Computed values

- LaSrSbTe (#160), N on the Te site (N<sub>Te</sub>), growth conditions giving the lowest defect formation energy: r2SCAN+rVV10 with HSE06 band edges defect formation energy ΔH<sub>D</sub>,q (q = 0, E<sub>F</sub> = E<sub>V</sub>) 1.89 eV, defect formation energy ΔH<sub>D</sub>,q (q = -1, E<sub>F</sub> = E<sub>V</sub>) 1.92 eV
- AgLaOTe (#129), F on the Te site (F<sub>Te</sub>), growth conditions giving the lowest defect formation energy: r2SCAN with HSE06 band edges (remark: further charges may be stable) defect formation energy ΔH<sub>D</sub>,q (q = +1, E<sub>F</sub> = E<sub>V</sub>) 1.45 eV, defect formation energy ΔH<sub>D</sub>,q (q = 0, E<sub>F</sub> = E<sub>V</sub>) 2.27 eV, defect formation energy ΔH<sub>D</sub>,q (q = -1, E<sub>F</sub> = E<sub>V</sub>) 3.12 eV, defect formation energy ΔH<sub>D</sub>,q (q = -2, E<sub>F</sub> = E<sub>V</sub>) 5.11 eV, defect formation energy ΔH<sub>D</sub>,q (q = -3, E<sub>F</sub> = E<sub>V</sub>) 7.08 eV
- Bi2ZnZrO6 (R3), O vacancy, site 9b at 0.1 0.73 0.28: r2SCAN with HSE06 band edges (remark: further charges may be stable) zero-phonon line for hole capture in charge state 0 2.49 eV, Franck–Condon relaxation energy on hole trapping by the 0 charge state 0.83 eV, mean phonon energy E<sub>ph</sub> for capture of a hole by the 0 charge state 40 meV, classical energy barrier for hole capture by multiphonon emission at charge 0 0.84 eV, emission maximum assuming radiative hole capture by a center of charge 0 1.66 eV, spectral width of the emission at T = 300 K (h⁺ capture, initial q = 0) 0.53 eV
- C12H14O16Zn3 (P-1), (001) surface, ending in HO over O: r2SCAN+rVV10 computed electronic band gap of the surface 4.96 eV
- Ti<sub>4</sub>FeS<sub>8</sub> (#12), (20-1)-oriented surface, outermost layer Fe, subsurface 4 S: DFT-r2SCAN workfunction 3.8 eV
- HfTe<sub>3</sub> (#11), (10-1)-oriented surface, outermost layer Te, subsurface 2 Te: r2SCAN+rVV10 scalar surface stress ½ Tr f (positive if tensile) -0.2 N/m
- Fe2AuAl3 (P4/mmm), (100) surface, ending in Fe2Au over 3 Al: DFT-r2SCAN workfunction 4.5 eV
- Cu<sub>3</sub>AgO<sub>2</sub> (#166), Mg on the Cu site (Mg<sub>Cu</sub>): r2SCAN with HSE06 band edges (remark: further charges may be stable) (0/+1) charge transition level above the VBM 1.81 eV, (0/+1) charge transition level below the CBM 0.14 eV
- ZnYAsO (#129), (101)-oriented surface, outermost layer Y, subsurface ZnO: DFT-r2SCAN outward displacement of the outermost Y atoms relative to the slab centre -0.25 Å
- BeZn<sub>3</sub>Se<sub>4</sub> (#121), antisite Zn on the Se sublattice (Zn<sub>Se</sub>): r2SCAN with HSE06 band edges zero-phonon line for hole capture in charge state 0 1.57 eV, Franck–Condon relaxation energy on hole trapping by the 0 charge state 0.79 eV, mean phonon energy E<sub>ph</sub> for capture of a hole by the 0 charge state 21 meV, classical energy barrier for hole capture by multiphonon emission at charge 0 0.20 eV, emission maximum assuming radiative hole capture by a center of charge 0 0.79 eV, spectral width of the emission at T = 300 K (h⁺ capture, initial q = 0) 0.49 eV
- Ca3Ti2O7 (Cmc21), N on O's site, site 8b at 0.08 0.04 0.24, in the growth that favours it most: r2SCAN with HSE06 band edges (remark: further charges may be stable) formation energy (E<sub>F</sub> = E<sub>g</sub>/2) 2.05 eV
- cubic diamond (C), substitutional Ge complexed with substitutional Ge (Ge<sub>C</sub>–Ge<sub>C</sub>): DFT-r2SCAN (0/+1) charge transition level above the VBM 0.18 eV
- ScWO4 (Cmmm), (111) surface, ending in 2 O over ScW: r2SCAN+U E<sub>surf</sub> 1.3 J m-2
- In<sub>2</sub>AuPt (#164), (0001)-oriented surface, outermost layer half a plane of Au, subsurface In: DFT-r2SCAN scalar surface stress ½ Tr f (positive if tensile) 0.0 N/m
- Zn<sub>2</sub>TeS (#8), antisite S on the Zn sublattice (S<sub>Zn</sub>), site 2a: 0.23 0 0.75: r2SCAN with HSE06 band edges zero-phonon line for hole capture in charge state -1 1.12 eV, Franck–Condon relaxation energy on hole trapping by the -1 charge state 0.88 eV
- AgCoO2 (P63/mmc), interstitial H: DD-RSH-CAM (0/+1) charge transition level above the VBM 1.86 eV, (0/+1) charge transition level below the CBM 1.54 eV